Calculated properties

α-cristobalite SiO2(101) with 4.9 single silanols per nm², reaction Ge-O-H* + GaMe3 → Ge-O-GaMe2* + CH4 (next cycle's ligand exchange; following O-H* + GeCl4 → O-GeCl3* + HCl and then O-GeCl3* + H2O → O-GeCl2(OH)* + HCl and then O-GeCl2(OH)* + H2O → O-GeCl(OH)2* + HCl and then O-GeCl(OH)2* + H2O → O-Ge(OH)3* + HCl; the grafted Ge is bonded to one O of the surface), 1.63 nm² cell by HSE06-D3(BJ)//r²SCAN+rVV10 -> theoretical thin-slab band gap with surface states for the starting surface 7.56 eV, vacuum-referenced highest occupied level of the unreacted slab -9.00 eV, vacuum-aligned lowest empty level of the slab before the surface reaction -1.44 eV, theoretical thin-slab band gap including surface states at the transition state 5.89 eV, theoretical gap between the highest occupied and lowest unoccupied levels of the reacted thin slab (surface states included, any gaseous product removed) 6.29 eV, vacuum-referenced highest occupied level of the reacted slab once any volatile product has desorbed -7.70 eV
the gas-phase dissociative electron attachment e⁻ + Hf(OMe)4(thf) → Hf(OMe)3(thf) + OCH3⁻, thf: tetrahydrofuran by PBE0-D3(BJ)//ωB97X-D3(BJ) (remark: not checked against measurements) -> 0 K thermochemical limit for the reaction 3.47 eV
Si(100)-(2×1) fully covered by NH2–Si–Si–H dimers, all oriented the same way within the row, etch step (*Si)2(*SiH)Si(NH2) + HCl(g) → (*Si)2(*SiH)SiCl + NH3(g) (HCl replacing NH2), 1.18 nm² cell by HSE06-D3(BJ)//r²SCAN+rVV10 with a ωB97M-V cluster correction (remark: not checked against measurements; a proton is already shared or passed in the adsorbed state) -> adsorption energy ΔE_ads of the unreacted species (more negative = more strongly bound) -0.81 eV
β-gallium sesquioxide in C2/m, phosphorus dopant on an oxygen site, on the O site with 4 Ga neighbours at a mean 2.01 Å, net spin 0 μB at charge +5 and 1 μB at charge +4 by DD-r²SCAN (remark: it has rearranged away from the named sites; the same atoms are lower as another defect; one charge is never the lowest (negative U); an unsure charge correction; from an extrapolated curve; such values missed their lab check) -> lattice relaxation energy in charge state +4, starting from the relaxed structure of charge state +5 2.06 eV, Huang–Rhys factor S for relaxation in charge state +4 from the geometry of charge state +5 52
a 6-atom Ru cluster on hydroxylated monoclinic HfO2(-111), with 2.3 terminal OH and 2.3 bridging OH per nm², unreacted with the surface by rev-vdW-DF2 (remark: the same calculation in r2SCAN+rVV10 missed its lab check; rests on an intact structure that is metastable against reacting with the surface; the flat form may be barely stable, or a saddle; the flat form isn't level) -> heaped or upright minus flat-lying energy difference -3.58 eV
B1 lead monosulfide, hydrogen dopant on a sulfur site by HSE06 hybrid DFT (remark: a further charge may be stable; this method missed its lab check) -> maximum stable charge state 1 e, lowest stable charge state q 0.00 e
germanium vacancy (V_Ge) near the interface of SiO2 with (110)-oriented Si0.75Ge0.25 biaxially strained to match silicon, 4.6 Å into the Si0.75Ge0.25 from interface 2, at a site bonded to 4 Si, Fermi level at the VBM of Si0.75Ge0.25, against Ge by HISS (remark: one site in one model; a nearby site is lower; a lower state of another sort isn't counted; includes a wider rearrangement of the stack; the carrier is trapped on other atoms nearby; its rebonding leaves an atom further out short of a bond; not checked against measurements) -> defect formation energy in charge state -1 6.36 eV
diffusion of the pair of substitutional C and a vacancy on Si sites along the (011) twin boundary in MnP-type NiSi by DFT (PBEsol) (remark: not checked against measurements) -> defect segregation energy with respect to bulk NiSi (negative = bound) -0.75 eV
wurtzite ZnO(0001) with a bridging hydroxyl coverage of 5.6 OH/nm², reaction OH* + HCOOH → O2CH* + H2O (surface group's replacement), 1.08 nm² cell by RPBE//r²SCAN+rVV10 (remark: not checked against measurements; the polar slab has an unscreened field; the product isn't quite the equation's) -> energy change on going from the separated reactants to the separated products -0.72 eV, reaction energy to the adsorbed product state, referenced to the separated reactants, before desorption -1.36 eV, desorption energy of the gas-phase product 0.64 eV
Mo(CO)6* → Mo(CO)5* + CO* on the Mo/N-terminated β-Mo2N(001) surface by r²SCAN+rVV10//rev-vdW-DF2 (remark: the same calculation in rev-vdW-DF2 missed its lab check; only an estimate, as no saddle converged) -> transition-state energy relative to the adsorbed reactant 0.40 eV, Ea,app (from the gas-phase reactant) -3.70 eV
α-aluminum(III) oxide in R-3c, nitrogen–gallium defect pair (N_O–Ga_Al), charge 0, spin 1/2, about C1 symmetry, nucleus: O with 4 Al at 1.87 to 2.02 Å, 2.66 Å from the atom with the most spin by HSE06 hybrid DFT -> p contribution to the site's PAW-sphere spin magnetisation 0.035 electrons
wurtzite gallium mononitride, lithium–calcium defect pair (Li_i–Ca_Ga), charge +1, spin 1/2, about Cs symmetry, nucleus: Ga with 4 N at 1.93 to 1.95 Å, 4.6 Å from the atom with the most spin, mean of 2 alike by HSE06 hybrid DFT -> ⁶⁹Ga quadrupole coupling constant -5.73 MHz, quadrupole asymmetry parameter 0.50, site spin magnetisation (Voronoi-cell integration) 0.004 electrons, p contribution to the site's PAW-sphere spin magnetisation 0.004 electrons, d contribution to the site's PAW-sphere spin magnetisation 0.002 electrons
hexagonal lanthanum sesquioxide in P-3m1, vacancy–nitrogen defect pair (V_La–N_O), charge -3, spin 1/2, on the O site with 6 La at a mean 2.73 Å, about C1 symmetry, nucleus: O with 4 La at 2.36 to 2.44 Å, 4.72 Å from the atom with the most spin by r²SCAN on HSE06 geometries (remark: in a test radical the isotropic part was over 25% off the all-electron value) -> a_iso(¹⁷O) -10.9 MHz, A_dip(¹⁷O) (A∥ = A_iso + 2A_dip) -3.93 MHz
La_Ti substitution in amorphous HfO2 and amorphous SiO2 stacked between TiN(001) electrodes with 1.7 more O atoms per nm², 0.6 Å from the electrode's outer plane at interface 1 (with the amorphous HfO2), at a site bonded to 5 N + 1 O, 8.6×10¹³ per cm² by HSE06 hybrid DFT (remark: one site in one model; a hybrid's energy for a metal is a doubtful reference; not checked against measurements) -> defect formation energy at the Fermi energy of the electrode relative to double-hcp lanthanum and hcp titanium 3.03 eV
an extra Ir atom in amorphous La2O3, charge +1, Fermi level at mid-gap, mean over cells' lowest sites by r2SCAN meta-GGA (remark: not checked against measurements; a learned potential made the glass; the glass settled further in some cells) -> solution energy referenced to bulk Ir 1.48 eV, solution energy relative to an isolated Ir atom -5.62 eV
H-covered Co(0001) at a coverage of 9.5 H atoms/nm², starting from the clean surface, 0.63 nm² cell by r²SCAN+rVV10 (remark: from a provisional projection) -> avg. ICOHP (Co–Co back bonds, intact), before modification, surface Co binding 2 added H -1.26 eV, post-modification mean ICOHP of surviving Co-Co back bonds at surface Co bonded to 2 added H -1.11 eV
interstitial H in amorphous In-Ga-Zn oxide (In:Ga:Zn = 1:3:6), 154-atom sample no. 3 by r²SCAN + transition-state theory (remark: a learned potential made the glass; the activation energy is too high, to judge by measurements) -> log10 of the frequency factor D0 for diffusion in cm²/s, charge +1, 100–400 °C -1.9
cubic diindium trioxide, vacancy–molybdenum defect pair (V_In–Mo_In), on the In site with 6 O neighbours at a mean 2.19 Å and the In site with 6 O neighbours at a mean 2.19 Å, net spin 0 μB at charge +2 and 1 μB at charge +1, in a metastable form at charge +1 by DD-r²SCAN + one-dimensional multiphonon theory with HSE06 coupling (remark: one charge is never the lowest (negative U); other routes probably dominate; such values missed their lab check badly, and real capture can be far faster) -> electron capture cross-section σn at 300 K via direct multiphonon emission, defect charge q = +2 before capture 9.4e-17 cm²
2H-WS2 (P63/mmc) with Tc on 4.17% of the W sites (7.7×10²⁰ cm⁻³), bulk layered crystal, periodic array of neutral dopants, at the undoped r2SCAN+rVV10 lattice, site symmetry mm2, no spin-orbit coupling by TASK on r²SCAN+rVV10 geometries (remark: not checked against measurements) -> theoretical band gap Eg of the undoped host 1.373 eV
hexagonal germanium(IV) oxide, phosphorus–hafnium defect pair (P_Ge–Hf_Ge), charge 0, spin 1/2, about C1 symmetry, nucleus: Ge with 4 O at 1.73 to 1.75 Å, 3.2 Å from the atom with the most spin by DD-PBE0 on HSE06 geometries (remark: this charge is never the stable one) -> e²qQ/h of ⁷³Ge 12.6 MHz, site spin magnetisation (Voronoi-cell integration) 0.014 electrons
a-InGaZnO (In:Ga:Zn = 1:3:2), O atom (of a hydroxyl; neighbours Zn at 2.08 Å (which has 4 O), Zn at 2.08 Å (4 O), In at 2.17 Å (6 O); H at 0.987 Å; 0.99 Å from the defect) at interstitial H (charge +1; as a hydroxyl; nearest metals Zn at 2.5 Å, Zn at 2.5 Å, In at 2.6 Å, In at 2.7 Å and In at 2.8 Å), 1 eV broadening, energy scale calibrated to ZnO's measured peak by r²SCAN with half a core hole (remark: not checked against measurements; a learned potential made the glass) -> maximum cross-section σ_max of the 1st of 2 O K-edge absorption peaks 1.03 Mb, oxygen K-edge photoabsorption cross section at peak 2 of 2 1.55 Mb
the aqueous cleavage of the Si-O bond of SiF3-OSiH3 (a cluster model of SiO2) by F⁻, 2 further explicit waters, etchant at 1 mol/L, associative path by ωB97M-V/C-PCM//B3LYP-D4 (remark: this method missed its lab check) -> ΔG‡ at 25 °C (maximum rise in G from the reactants or any prior minimum) 48.6 kJ/mol, log10 of the per-bond transition state theory rate in s⁻¹ at 25 °C in 1 M etchant 4.3
4H-carborundum in P63mc, nitrogen–carbon defect pair (N_C–C_Si), 4H polytype, charge 0, spin 1/2, on the hexagonal site of C and the quasi-cubic site of Si, about Cs symmetry, nucleus: C with 1 C at 1.57 Å and 3 Si at 1.91 to 1.93 Å, 1.57 Å from the atom with the most spin by HSE06 hybrid DFT -> A_iso(¹³C) -22.1 MHz, ¹³C anisotropic hyperfine parameter b (A∥ = a + 2b) 1.41 MHz, site spin magnetisation (Voronoi-cell integration) 0.013 electrons, net s-electron spin within the atom's projector augmented-wave sphere -0.004 electrons, p contribution to the site's PAW-sphere spin magnetisation -0.010 electrons
SiH3SiH2/Mo(321) with 1.8 acac nm⁻² preadsorbed, 1.67 nm² cell, acac: acetylacetonate by RPBE//rev-vdW-DF2 (remark: the same calculation in rev-vdW-DF2 missed its lab check on clean surfaces; an adsorbate has partly split; an adsorbed state may be short-lived; the layer has a lower arrangement that the search missed; the clean surface was searched harder than the layer; the clean surface's cell may differ in width) -> adsorption energy difference from the bare surface (positive if weaker) 1.44 eV